La4SbTe2S (P2/m, #10) by GGA-PBEsol → density of states within about 0.4 eV of the Fermi level 0.524 states/eV per atom
Co4ZnSi3 (R3, #146) by GGA-PBEsol → density of states within about 0.4 eV of the Fermi level 0.683 states/eV per atom, spin polarisation near the Fermi level -24.70 %, largest spin moment on one atom 0.468 μB
Ga6N3As2Sb (Cm, #8), Ge_Ga center (site 4 of 6), 1 in 18 by r²SCAN → density of states within about 0.4 eV of the Fermi level 0.036 states/eV per atom
Zr3CAs (Cmcm), P substituting for As, 1 in 6 by r²SCAN → density of states within about 0.4 eV of the Fermi level 0.400 states/eV per atom